Simulation summary

1. α-Al<sub>2</sub>O<sub>3</sub> (R-3c), Zn–Ga defect pair (Zn<sub>Al</sub>–Ga<sub>Al</sub>), charge 0, spin 1/2, about C1 symmetry, nucleus: O with 3 Al at 1.84 to 1.92 Å and 1 Zn at 2.16 Å, 2.66 Å from the atom with the most spin: r2SCAN on HSE06 geometries (remark: HSE06, which gave the structure, may spread the hole too far; in a test radical the isotropic part was over 25% off the all-electron value) Fermi contact hyperfine coupling a<sub>iso</sub> of ¹⁷O -5.54 MHz, anisotropic part b of the ¹⁷O hyperfine interaction (A∥ = a<sub>iso</sub> + 2b) -6.96 MHz
2. monoclinic HfO<sub>2</sub> (P2<sub>1</sub>/c), Ta–C defect pair (Ta<sub>Hf</sub>–C<sub>O</sub>), charge +2, spin 1/2, on the O site with 3 Hf at a mean 2.08 Å, about C1 symmetry, nucleus: O with 3 Hf at 2.05 to 2.10 Å, 2.8 Å from the atom with the most spin: r2SCAN on HSE06 geometries (remark: in a test radical the isotropic part was over 25% off the all-electron value) Fermi contact hyperfine coupling a<sub>iso</sub> of ¹⁷O -9.36 MHz, anisotropic part b of the ¹⁷O hyperfine interaction (A∥ = a<sub>iso</sub> + 2b) -3.48 MHz